According to r2SCAN and HSE06, tetragonal Bi2EuO4I (space group #123) has a static relative permittivity of 24.6.
According to r2SCAN, monoclinic bismuth molybdenum oxide Bi10Mo3O24 (space group #5) has a static relative permittivity of 31.5.
According to r2SCAN, triclinic bismuth titanium niobium oxide BiTiNbO6 (space group #1) has a static relative permittivity of 37.6.
At the PBEsol+U level, RuAsO4 (space group I41md) shows a static relative permittivity of 21.4.
At the r2SCAN+U and HSE06 level, tetragonal nickel rhodium niobium oxide NiRhNbO6 (space group #102) shows a static relative permittivity of 81.7.
According to r2SCAN, monoclinic Al2Ag2TeS3 (space group #5) has a static relative permittivity of 8.4.
According to r2SCAN, Mg3PtO2(BO3)2 (space group C2/m) has a static relative permittivity of 8.0.
At the r2SCAN+U and HSE06 level, tetragonal barium strontium cobalt oxide BaSr2CoO5 (space group #140) shows a static relative permittivity of 18.1.
According to r2SCAN and HSE06, monoclinic copper zinc vanadium oxide CuZnV2O7 (space group #5) has a static relative permittivity of 8.7.
According to PBEsol, orthorhombic barium gadolinium oxide BaGd2O4 (space group #62) has a static relative permittivity of 22.0.
According to r2SCAN, GaTiSbO6 (space group P42nm) has a static relative permittivity of 23.0.
According to r2SCAN and r2SCAN+rVV10, monoclinic calcium yttrium gold telluride CaYAuTe3 (space group #11) has a static relative permittivity of 19.3.